| compound | symmetry | functional | result | lab value |
|---|---|---|---|---|
| SrPtZn | Pnma, orthorhombic | DFT-r2SCAN | crystallographic density Dx 8.86 g/cm3; energy relative to the most stable decomposition products 6 meV/atom; atomization energy per atom 3.75 eV/atom; DOS at EF 0.30 per eV per atom | - |
| MgMo2O4 | I-4m2 | DFT-r2SCAN | crystallographic density Dx 6.23 g/cm3; energy relative to the most stable decomposition products 154 meV/atom; atomization energy per atom 5.58 eV/atom | - |
| La5Ir2 | C2/c, monoclinic | DFT-r2SCAN | crystallographic density Dx 8.35 g/cm3; energy relative to the most stable decomposition products -2 meV/atom; atomization energy per atom 5.45 eV/atom; DOS at EF 1.03 per eV per atom | - |
| CaTh4Bi5 | Immm, orthorhombic | DFT-r2SCAN | crystallographic density Dx 9.76 g/cm3; energy relative to the most stable decomposition products 0 meV/atom; atomization energy per atom 4.57 eV/atom; DOS at EF 0.54 per eV per atom | - |
| Nd(HCO2)(SO4)·H2O | P41 | DFT-r2SCAN | crystallographic density Dx 3.54 g/cm3; energy relative to the most stable decomposition products 44 meV/atom | - |
| Rb2Tl2V2O7 | P-3m1 | r2SCAN+U | crystallographic density Dx 5.40 g/cm3; energy relative to the most stable decomposition products -28 meV/atom | - |
| CsCl-type ZrZn | - | DFT-r2SCAN | crystallographic density Dx 7.09 g/cm3; atomization energy per atom 3.90 eV/atom; DOS at EF 0.158 per eV per atom | - |
| CuMg2AlSe4 | I-4 | r2SCAN+rVV10 | crystallographic density Dx 4.01 g/cm3; energy relative to the most stable decomposition products 23 meV/atom; atomization energy per atom 3.87 eV/atom | - |
| Sc6GeSe5 | Pmmm | DFT-r2SCAN | crystallographic density Dx 4.97 g/cm3; energy relative to the most stable decomposition products 18 meV/atom; atomization energy per atom 5.09 eV/atom; DOS at EF 0.50 per eV per atom | - |
| Sr2Ge | Fm-3m | DFT-r2SCAN | crystallographic density Dx 3.68 g/cm3; energy relative to the most stable decomposition products 7 meV/atom; atomization energy per atom 3.13 eV/atom | - |
| alpha-LiAlO2 | R-3m | DFT-r2SCAN | crystallographic density Dx 3.42 g/cm3; energy relative to the most stable decomposition products -82 meV/atom; atomization energy per atom 5.68 eV/atom | density = 3.4 g/cm³ (α, theoretical density) |
| Dy2PdCu | P21/m | DFT-r2SCAN | crystallographic density Dx 9.52 g/cm3; energy relative to the most stable decomposition products -4 meV/atom; DOS at EF 0.52 per eV per atom | - |
| CuGaF6 | R-3, rhombohedral | r2SCAN+U | crystallographic density Dx 4.63 g/cm3; energy relative to the most stable decomposition products 14 meV/atom | - |
| ThNiSn | F-43m | DFT-r2SCAN | crystallographic density Dx 9.62 g/cm3; energy relative to the most stable decomposition products -109 meV/atom; atomization energy per atom 5.32 eV/atom | - |
| Mg2CdTe3 | Cc, monoclinic | DFT-r2SCAN | crystallographic density Dx 4.40 g/cm3; energy relative to the most stable decomposition products 2 meV/atom; atomization energy per atom 2.78 eV/atom | - |
| LaPt3Si | P4mm, tetragonal | DFT-r2SCAN | crystallographic density Dx 13.33 g/cm3; energy relative to the most stable decomposition products -51 meV/atom; atomization energy per atom 6.30 eV/atom; DOS at EF 0.62 per eV per atom | - |